{"formula": "elementary step Ru(CH2CHCHCH2)(CO)3* + * → Ru(CH2CHCHCH)(CO)3* + H* on Ru(0001)", "xc": "rev-vdW-DF2", "remark": "this method puts whole depositions too far uphill", "reaction energy (each species adsorbed separately) [eV]": -0.32}
{"formula": "elementary step AlCl2* + * → AlCl* + Cl* on Mo(110)", "xc": "r2SCAN+rVV10//rev-vdW-DF2", "remark": "this method puts whole depositions too far uphill", "reaction energy (each species adsorbed separately) [eV]": -0.74}